According to r²SCAN, Be migration by the interstitial mechanism in NbN (space group P-6m2) has a Bader charge of Be (in the lowest state) of 1.17 e, a magnetic moment of Be (in the lowest state) of 0 μB, a relaxation volume (in the lowest state) of 6.6 Å³ and a shortest Be-N distance (in the lowest state) of 1.67 Å.